Y2Zn3Si [P3m1]
functional: r2SCAN
magnetic moment per atom: 0.00 μB/atom

hexagonal LaGa₂ [P6/mmm]
functional: r2SCAN
lowest optical phonon frequency ω_opt(Γ): 65 cm-1
highest zone-centre vibrational wavenumber excluding the longitudinal-optical (LO) shift: 247 cm-1

orthorhombic LiGaTiO₄ [Imma]
functional: r2SCAN
density ρ: 4.50 g/cc
energy relative to competing phases: 60 meV atom⁻¹
E_coh: 5.57 eV atom⁻¹

tetragonal SrB₂S₄ [I422]
functional: r2SCAN+rVV10
enthalpy of formation: -1.11 eV atom⁻¹

orthorhombic Ca₂HgAsP [Cmc2₁]
functional: HSE06
enthalpy of formation: -0.95 eV atom⁻¹

tetragonal ThGeTe₄ [P4mm]
functional: r2SCAN+D4
enthalpy of formation: -0.69 eV atom⁻¹

monoclinic AsSeI [P2₁/c]
functional: r2SCAN+rVV10 with independent particles and r2SCAN+rVV10's gap, where absorption reaches 1 per μm
remark: by direct transitions alone, 0.11 eV above the indirect gap
photon energy at which the absorption coefficient reaches 1 μm⁻¹: 1.69 eV

orthorhombic CaCu₄Al [Cmmm]
functional: r2SCAN
α_sol (flat surface): 23 %
LSPR quality factor −ε′/ε″ (λ = 633 nm): 1.92
reflectivity R(λ = 633 nm): 80 %
visible light transmission (VLT) at 10 nm film thickness: 46 %
polarization contrast in reflectance at 633 nm: 6 points
average interband ε2 from 800 to 2500 nm: 24.2

MgSb2O6 [P42/mnm]
functional: r2SCAN
static relative permittivity: 10.0

monoclinic LuScP₂O₈ [P2/c], temperature: 300
functional: Boltzmann equation in PET-MAD, on a structure that the potential relaxed and DFT didn't
average lattice thermal conductivity at 300 K from the Boltzmann transport equation with a machine-learned potential: 7.54 W m-1 K-1
maximum directional lattice thermal conductivity κ_lat at T = 300 K (BTE with MLIP force constants): 9.98 W m-1 K-1
κL along the lowest-κ direction at 300 K (MLIP, BTE): 6.13 W m-1 K-1
ratio of largest to smallest principal lattice thermal conductivity at 300 K from the phonon Boltzmann equation with a machine-learnt potential: 1.63
directionally averaged lattice thermal conductivity κL of the isotopically pure crystal at 300 K from the phonon BTE with an ML potential: 7.55 W m-1 K-1
mean relative phonon linewidth at 300 K (BTE, machine-learning potential): 1.3 %

monoclinic AuICl₂ [C2/m]
functional: rev-vdW-DF2
density ρ: 5.48 g/cc
energy relative to competing phases: -30 meV atom⁻¹

hexagonal BaVSe₃
functional: r2SCAN
density ρ: 5.55 g/cc
energy relative to competing phases: 21 meV atom⁻¹
E_coh: 4.31 eV atom⁻¹
electronic density of states at the Fermi level N(EF): 0.49 per eV per atom